When a 6-atom Re cluster on Pt(111) (lowest form found, unreacted with the surface) is calculated with GGA-PBEsol (remark: the same calculation in r2SCAN+rVV10 missed its lab check), the binding energy per atom relative to isolated adatoms (positive = bound) is 1.43 eV, the dissociation energy for loss of one atom as an isolated adatom is 1.75 eV, the per-atom energy with the bulk metal as zero is 1.57 eV, the energy released per atom on forming the adsorbed cluster from free gas-phase atoms (positive if exothermic) is 7.22 eV, the energy required to break up into separate 4- and 2-atom clusters on the surface is 2.54 eV and the energy required to break up into separate 3- and 3-atom clusters on the surface is 2.63 eV.
When Pd_3/NiAl(110) (clean surface) (most stable structure located, not reacted with the substrate) is calculated with r²SCAN+rVV10 (remark: this method missed its lab check), the binding energy per atom relative to isolated adatoms (positive = bound) is 0.09 eV, the dissociation energy for loss of one atom as an isolated adatom is 0.17 eV and the energy released per atom on forming the adsorbed cluster from free gas-phase atoms (positive if exothermic) is 4.31 eV.
We ran RPBE on Sb_6/NH-TiN(111) (full NH layer on the next N sites) (most stable structure located, not reacted with the substrate) (remark: the same calculation in r2SCAN+rVV10 missed its lab check; the intact adatom is only metastable; another search's cluster is lower in this method; an idealized termination) and found that its binding energy per atom relative to isolated adatoms (positive = bound) is 1.93 eV and its dissociation energy for loss of one atom as an isolated adatom is 2.29 eV.
When Nb_5 adsorbed on pristine β-Si3N4(0001) (most stable structure located, not reacted with the substrate) is calculated with r²SCAN+rVV10 (remark: this method missed its lab check; rests on an intact structure that is metastable against reacting with the surface; the surface is metastable, as it has a lower form; the flat form isn't level), the binding energy per atom relative to isolated adatoms (positive = bound) is -0.41 eV.